DFT results

| compound | symmetry | case | theory | result |
|---|---|---|---|---|
| In$_3$GaS$_4$Te$_2$ | Cm | As$_{S}$ defect (site 4 of 4), on 1 of 12 sublattice sites | r2SCAN meta-GGA | density of states within about 0.4 eV of the Fermi energy 0.147 states/eV per atom |
| ruthenium diselenide | C2/m | Ta$_{Ru}$ defect, on 1 of 12 sublattice sites | rVV10 | density of states within about 0.4 eV of the Fermi energy 0.338 states/eV per atom |
| Y$_8$SiAs$_4$S$_3$ | R$\bar{3}$m | - | DFT (PBEsol) | density of states within about 0.4 eV of the Fermi energy 0.242 states/eV per atom |
| Si7C3Ge4 | Cm | neutral Si vacancy (site 7 of 7), 42-atom cell | r2SCAN+SOC | density of states within about 0.4 eV of the Fermi energy 0.167 states/eV per atom |
| Zr$_5$AlSn$_2$ | C2/c | - | r2SCAN+SOC | density of states within about 0.4 eV of the Fermi energy 0.893 states/eV per atom |
| TiVNi$_2$Si$_2$Ge$_2$ | Fmmm | - | WC | density of states within about 0.4 eV of the Fermi energy 0.635 states/eV per atom |
| delta-Pd2Al3 | P-3m1 | Cu substituting for Al (11-fold site), 16.7% Cu | DFT (PBEsol) | density of states within about 0.4 eV of the Fermi energy 0.351 states/eV per atom |
| LaYPd$_4$Al$_2$ | P$\bar{6}$m2 | - | SCAN | density of states within about 0.4 eV of the Fermi energy 0.517 states/eV per atom |
| Ca$_2$Co$_3$O$_8$ | C2/m | Fe$_{Co}$ defect (site 1 of 2), on 1 of 6 sublattice sites | r2SCAN meta-GGA | density of states within about 0.4 eV of the Fermi energy 0.314 states/eV per atom; spin polarization around the Fermi energy -94.74 %; total spin magnetic moment of the cell 7 Bohr magnetons; highest spin magnetic moment among all atomic sites 2.334 Bohr magnetons |
| GdPt$_2$Si$_2$ | P4/nmm | Co$_{Pt}$ defect (5-fold site), dopant: Co, 12.5% | HSE06 hybrid DFT | density of states within about 0.4 eV of the Fermi energy 0.387 states/eV per atom; spin polarization around the Fermi energy 0.32 %; total spin magnetic moment of the cell 28.71 Bohr magnetons; highest spin magnetic moment among all atomic sites 7.125 Bohr magnetons |
| KRuO3 | R-3m | - | rSCAN | density of states within about 0.4 eV of the Fermi energy 0.375 states/eV per atom |
| PtPd$_2$Cu$_9$ | P4/mmm | - | r2SCAN meta-GGA | density of states within about 0.4 eV of the Fermi energy 0.379 states/eV per atom |
| ZrTi$_2$V$_3$C$_6$ | C2/m | Mn$_{Ti}$ defect, on 1 of 4 sublattice sites | r2SCAN meta-GGA | density of states within about 0.4 eV of the Fermi energy 0.405 states/eV per atom; spin polarization around the Fermi energy -6.89 %; total spin magnetic moment of the cell 0.648 Bohr magnetons; highest spin magnetic moment among all atomic sites 2.519 Bohr magnetons |
| Ni$_4$Cu$_3$In$_3$ | P$\bar{3}$m1 | - | DFT (PBEsol) | density of states within about 0.4 eV of the Fermi energy 0.568 states/eV per atom |
| D024 TiPt$_3$ | - | Au$_{Pt}$ defect (site 1 of 2), on 1 of 24 sublattice sites | r2SCAN+D3(BJ) | density of states within about 0.4 eV of the Fermi energy 0.527 states/eV per atom |
| PtGaGe | F-43m | neutral Ge-on-Ga antisite, 24-atom cell | HSE06 hybrid DFT | density of states within about 0.4 eV of the Fermi energy 0.249 states/eV per atom |